Calculated properties

single Cu adatom at an Al-substituted A-type step of Cu(111), with every second edge atom replaced by Al by r2SCAN+rVV10 (remark: the added element's arrangement is assumed) => distance to the nearest Cu atom at the step's foot 2.39 Å, QTAIM charge at the foot of the step -0.24 e, Hirshfeld spin moment, absolute value, at the step's foot 0.00 μ_B